Formula, Symmetry, Functional, Remark, net magnetization [μB per atom]
NbV2O6, P2_1, r²SCAN+U, the magnetic order is undecided, 0.00
MnNb7S4, P4mm, r²SCAN+rVV10, -, 0.21
Mn4Co3Ni, P4/mmm, DFT-r2SCAN, -, 0.35
PtGeO3, R-3m, DFT-r2SCAN, -, 0.00